Simulation summary

| compound | symmetry | system | functional | remark | result |
|---|---|---|---|---|---|
| zincblende indium monophosphide | F4̄3m, No. 216 | hydrogen–phosphorus complex (Hᵢ–P_In), charge +1, atom: P with 1 H at 1.43 Å, 3 In at 2.56 Å and 1 P at 3.25 Å, 1.4 Å from the defect | PBEsol ΔSCF on r²SCAN geometries | such values missed their lab check, which had only other elements; one k-point can split like atoms by about 0.3 eV | binding-energy shift of the P 2p photoemission peak from its position in the defect-free material 0.41 eV |
| zinc-blende GaP | F-43m | Cd on Ga's site next to a vacancy of Ga, charge -2, atom: P with 2 Ga at 2.39 to 2.40 Å, 1 P at 2.45 Å and 1 Cd at 2.76 Å, 1.7 Å from the defect | HSE06 ΔSCF on r²SCAN geometries | such values missed their lab check, which had only other elements; one k-point can split like atoms by about 0.3 eV | binding-energy shift of the P 2p photoemission peak from its position in the defect-free material -0.27 eV |
| 4H-SiC | P63mc | Cl on C's site next to P on C's site, 4H polytype, charge 0, on the C site with 4 Si at 1.88 to 1.90 Å and the C site with 4 Si at 1.89 Å, atom: P with 4 Si at 2.10 to 2.15 Å, part of the defect | r²SCAN ΔSCF | such values missed their lab check, which had only other elements | P 2p binding energy minus that of phosphorus substituting for silicon in charge state +1 -3.55 eV; P 2p BE shift due to initial-state effects, relative to the P-on-Si defect at q = +1 -3.40 eV; final-state screening term in ΔEB(P 2p) relative to P_Si(q = +1) -0.15 eV |